First-principles data

Ba₂MnO₃ (C2/c), (010) surface, outermost layer 2 Ba, subsurface 2 O by r²SCAN+U -> on-site magnetic moment μ of the outermost Mn atoms 3.83 μB
Fe₈Pt (I4/mmm), (100) surface, outermost layer 3 Fe, subsurface Fe₂Pt by DFT (r2SCAN) -> on-site magnetic moment μ of the outermost Fe atoms 3.15 μB, on-site magnetic moment μ of the outermost Pt atoms 0.51 μB
nickel chromate (Cmcm), (110) surface, outermost layer O, subsurface Cr and 2 O by r²SCAN+U -> on-site magnetic moment μ of the outermost Ni atoms 1.63 μB
monoclinic MnSb2S4 (C2/m), (10-2) surface, ending in S over S, S and Sb by r²SCAN+rVV10 -> on-site magnetic moment μ of the outermost Mn atoms 4.25 μB
YIrO₄ (P2₁/c), (001) surface, outermost layer O, subsurface Y by DFT (r2SCAN) -> on-site magnetic moment μ of the outermost Ir atoms 0.66 μB
EuSn (Cmcm), (110) surface, ending in Eu over Sn by DFT (r2SCAN) -> on-site magnetic moment μ of the outermost Eu atoms 6.99 μB
CaCoN₃ (C2/m), (001) surface, outermost layer N, subsurface N by DFT (r2SCAN) -> on-site magnetic moment μ of the outermost Co atoms 1.18 μB
CuSnF₆ (P1̄), (101̄) surface, outermost layer half a layer of F, subsurface 2 F, CuSn, 2 F and 2 F by DFT (r2SCAN) -> on-site magnetic moment μ of the outermost Cu atoms 0.79 μB
CuIrF6 (P-1), (10-1) surface, ending in half a plane of F over 2 F, CuIr, 2 F, 2 F, 2 F, CuIr, 2 F, 2 F, 2 F, CuIr, 2 F and 2 F by DFT (r2SCAN) -> on-site magnetic moment μ of the outermost Cu atoms 0.69 μB, on-site magnetic moment μ of the outermost Ir atoms 0.53 μB
Ba3Mo2O2(PO4)4 (P-1), (010) surface, ending in O over O and Ba2O2 by r²SCAN+U -> on-site magnetic moment μ of the outermost Mo atoms 0.44 μB
nickel trifluoride (R3̄), (0001) surface, outermost layer half a layer of Ni, subsurface 3 F by r²SCAN+U (remark: The electron affinity lies outside the usual range, so it may be wrong) -> on-site magnetic moment μ of the outermost Ni atoms 1.72 μB
Ca2MnPt3 (R-3m), (0001) surface, ending in half a plane of Mn over Ca by DFT (r2SCAN) -> on-site magnetic moment μ of the outermost Mn atoms 4.16 μB
ZnMnO3 (R-3), (10-17) surface, ending in O over ZnO and Mn by r²SCAN+U -> on-site magnetic moment μ of the outermost Mn atoms 2.61 μB
Heusler Ru₂MnSn, (111) surface, outermost layer half a layer of Mn, subsurface Ru by DFT (r2SCAN) -> on-site magnetic moment μ of the outermost Mn atoms 4.01 μB
CaVO3 (C2/m), (021) surface, ending in 2 O over O by DFT (r2SCAN) -> on-site magnetic moment μ of the outermost V atoms 0.51 μB
BaMn₃O₆ (C2/m), (010) surface, outermost layer BaMn₃O₆, subsurface BaMn₃O₆ by DFT (r2SCAN) -> on-site magnetic moment μ of the outermost Mn atoms 3.12 μB
Fe₅B₆ (Cmmm), (001) surface, outermost layer half a layer of Fe₂B₄, subsurface Fe₃B₂ by DFT (r2SCAN) -> on-site magnetic moment μ of the outermost Fe atoms 2.38 μB
Ba₄IrO₆ (R3̄c), (022̄1) surface, outermost layer half a layer of Ba₂Ir, subsurface O by DFT (r2SCAN) -> on-site magnetic moment μ of the outermost Ir atoms 0.00 μB
Ti2VC2 (C2/m), (010) surface, ending in Ti2VC2 over Ti2VC2 by DFT (r2SCAN) -> on-site magnetic moment μ of the outermost V atoms 0.70 μB
CoSn₂O₅ (Cmcm), (100) surface, outermost layer half a layer of CoSn₂O₅, subsurface CoSn₂O₅ by r²SCAN+U -> on-site magnetic moment μ of the outermost Co atoms 2.54 μB
CrSb2 (Pnnm), (110) surface, ending in Sb over Sb and 2 Cr by DFT (r2SCAN) -> on-site magnetic moment μ of the outermost Cr atoms 3.32 μB
BaMnSb₂ (I4/mmm), (105) surface, outermost layer half a layer of Sb, subsurface Mn by r²SCAN+rVV10 -> on-site magnetic moment μ of the outermost Mn atoms 4.24 μB
MnCo₃Ga₄ (P4/mmm), (104) surface, outermost layer MnCo₃Ga₄, subsurface MnCo₃Ga₄ by DFT (r2SCAN) -> on-site magnetic moment μ of the outermost Co atoms 1.36 μB, on-site magnetic moment μ of the outermost Mn atoms 3.87 μB
C6H12N2NiO6 (P21), (001) surface, ending in H over OH2 (out of CONH3), C (out of CH), COH, H (out of CH), CNH (out of CONH3) and O by r²SCAN+U+rVV10 -> on-site magnetic moment μ of the outermost Ni atoms 1.69 μB